Nd-doped polar orthorhombic Hf<sub>0.5</sub>Zr<sub>0.5</sub>O<sub>2</sub> (Pca2₁) with Nd on 18.8% of cation sites and charge-compensating vacancies on 4.69% of O sites (zero stress, one Hf<sub>13</sub>Zr<sub>13</sub>Nd<sub>6</sub>O<sub>61</sub> special quasirandom structure (SQS)) was studied in r2SCAN+rVV10 (remark: the polar phase is strongly distorted), where its mean Born effective charge of Nd equals 4.12 e, its mean Born effective charge of Hf equals 5.20 e, its mean Born effective charge of Zr equals 5.29 e and its mean Born effective charge of O equals -2.64 e.
Within r2SCAN+rVV10, Nd-doped polar orthorhombic HfO<sub>2</sub> (Pca2₁) with Nd on 6.25% of cation sites and charge-compensating vacancies on 1.56% of O sites ((111) epitaxial film, -2% biaxial strain, alloy modeled by one Hf<sub>30</sub>Nd<sub>2</sub>O<sub>63</sub> SQS) is found to have a mean Born effective charge of Nd of 4.17 e, a mean Born effective charge of Hf of 5.17 e and a mean Born effective charge of O of -2.60 e.
monoclinic P21/c Hf<sub>0.5</sub>Zr<sub>0.5</sub>O<sub>2</sub> with 12.5% cation-site Nd doping and 3.12% of O sites vacant for charge compensation (zero stress, one Hf<sub>14</sub>Zr<sub>14</sub>Nd<sub>4</sub>O<sub>62</sub> special quasirandom structure (SQS)) was studied in r2SCAN+rVV10, where its mean Born effective charge of Nd equals 4.12 e, its mean Born effective charge of Hf equals 5.13 e, its mean Born effective charge of Zr equals 5.19 e and its mean Born effective charge of O equals -2.60 e.
monoclinic P21/c ZrO<sub>2</sub> with 6.25% cation-site Nd doping and 1.56% of O sites vacant for charge compensation (lattice-matched to the polar phase's (001) plane under +2% biaxial strain, own minimum-energy orientation, cation disorder from a single Zr<sub>30</sub>Nd<sub>2</sub>O<sub>63</sub> SQS) was studied in r2SCAN+rVV10, where its mean Born effective charge of Nd equals 4.17 e, its mean Born effective charge of Zr equals 5.28 e and its mean Born effective charge of O equals -2.64 e.
Within r2SCAN+rVV10, Nd-doped polar orthorhombic HfO<sub>2</sub> (Pca2₁) with Nd on 18.8% of cation sites and charge-compensating vacancies on 4.69% of O sites (zero stress, one Hf<sub>26</sub>Nd<sub>6</sub>O<sub>61</sub> special quasirandom structure (SQS)) (remark: the polar phase is strongly distorted) is found to have a mean Born effective charge of Nd of 4.13 e, a mean Born effective charge of Hf of 5.12 e and a mean Born effective charge of O of -2.59 e.